First-principles data

compound & symmetry & system & method & remark & result \\
\hline
reaction CH3* → CH2* + H* on Al-terminated γ-TiAl(110) precovered with 10.2 CH3 per nm² & - & surface cell area 1.37 nm² & rev-vdW-DF2 & the layer has a lower arrangement that the search missed; the surface itself rearranges; counts from the reactant's rearranged layer; the top may be too high, as its layer is in a higher form than the reactant's; may include a further rebuilding of the surface & C-H distance in the transition state (breaking bond) 1.60 Å; magnitude of the transition state's imaginary frequency (rigid slab) 898 cm-1; net Bader charge on the adsorbate in the transition state -1.60 e; zero-point correction to the forward barrier -0.18 eV \\
Si$_{0.5}$Ge$_{0.5}$(100) with Si–OH and Ge–H on each Si–Ge dimer, placed on alternate sides of the dimer row & - & reaction O-H* + Si2Cl6 → O-Si(SiCl3)Cl2* + HCl (first ligand exchange; SiCl3 = trichlorosilyl), 1.22 nm² surface cell & transition-state theory on RPBE//r2SCAN+rVV10 & r2SCAN+rVV10 missed its lab check on barriers; one random arrangement of the alloy; this method's largest rise lies between other states & log10 of the rate of crossing the barrier in s⁻¹ (from the gas at 1 Torr, per free site, 100 °C) -19.3; log10 of the rate of crossing the barrier in s⁻¹ (from the gas at 1 Torr, per free site, 200 °C) -15.4; log10 of the rate of crossing the barrier in s⁻¹ (from the gas at 1 Torr, per free site, 300 °C) -12.9; log10 of the rate of crossing the barrier in s⁻¹ (from the gas at 1 Torr, per free site, 400 °C) -11.1 \\
CH$_2$(a) → CH(a) + H(a) on the Al-terminated (100) face of NiAl & - & - & r2SCAN+rVV10//rev-vdW-DF2 & not checked against measurements & reaction energy (each species adsorbed separately) 0.01 eV \\
2D NbOF$_2$ (monolayer, NbOI$_2$ prototype) & - & uniform polarization switching, lattice not relaxed along the path & r²SCAN & not checked against measurements & switching barrier 6.38 meV per 8-atom cell \\
product complex of the gas-phase protolysis Ta(N(CH3)2)5 + CH3CH(CH3)OH → Ta(CH3CH(CH3)O)(N(CH3)2)4 + HN(CH3)2 & - & spin-zero state & ωB97M-V//ωB97X-D3(BJ) & not checked against measurements & enthalpy at 298 K relative to the separated reactants -122.7 kJ/mol \\
interstitial H near the interface of amorphous Al2O3 on ZnO(11-20) & - & in ZnO, 5.5 Å from interface 1, +1 charge state attached to 1 O, -1 charge state attached to 3 Zn & HISS & one site in one model; the same calculation in HSE06 missed its lab check & effective correlation energy U (charge 0) -2.33 eV \\
adsorbate-free, SrO-terminated (001) slab of tetragonal SrTiO$_3$ & - & etch step F2(g) → 2 F (each on 2 Sr) (F2 breaking its F-F bond), 1.21 nm² surface cell & r2SCAN+rVV10 & not checked against measurements & reaction energy (from the separated reactants to the product) -4.60 eV \\
beta-Ga2O3 & C2/m & Al on Ga's site next to Zn on Ga's site, charge +1, spin 1, on the Ga site with 4 O at a mean 1.84 Å and the Ga site with 6 O at a mean 2.00 Å, about C1 symmetry & HSE06 & - & net spin on all the Al atoms -0.01 electrons; net spin on all the Ga atoms -0.04 electrons; net spin on all the O atoms 2.04 electrons; net spin on all the Zn atoms 0.01 electrons \\